First-principles data

## an O vacancy with added H near the interface of Al2O3 on As-terminated GaAs(001), 1.8 Å into the amorphous Al2O3 from interface 1, the upper As-terminated (001) face of GaAs against Al2O3
DFT (r2SCAN) results
remark: one site in one model; a metastable level in HSE06; the glass itself may hold the carrier; its depth differs with its charge; the same calculation in HSE06 missed its lab check
transition level above valence band of GaAs (+1/0): 0.71 eV